First-principles data

## K2BaMnV2O8 (space group P-3m1, no. 164), biaxial ε_∥ = -1%, (11-20) plane
PBEsol+U results
net magnetic moment μ: 0.36 Bohr magnetons per atom

## HfFeIr6 (space group Fm-3m, no. 225), in the HfTaIr6 lattice
MS1 results
net magnetic moment μ: 0.44 Bohr magnetons per atom

## SrFeAl2 (space group Cmcm)
DFT-r2SCAN results
remark: not the ground state
net magnetic moment μ: 0.56 Bohr magnetons per atom

## Co4Ni3Cu (space group P2/m, no. 10)
PBEsol+SOC results
net magnetic moment μ: 1.04 Bohr magnetons per atom

## Ce2AgAuSi2 (space group P3m1, no. 156)
DFT-PBEsol results
net magnetic moment μ: 0.31 Bohr magnetons per atom

## HfV (space group Pm-3m, no. 221), uudd state
PBEsol+SOC results
net magnetic moment μ: 0.00 Bohr magnetons per atom

## FeCoNi2 (space group I4/mmm, no. 139)
AM05 results
net magnetic moment μ: 1.40 Bohr magnetons per atom

## Pt4Ni3Sn (space group I4/mmm, no. 139), ↑↓↑↓ spin stacking of (110) planes
DFT-PBEsol results
net magnetic moment μ: 0.00 Bohr magnetons per atom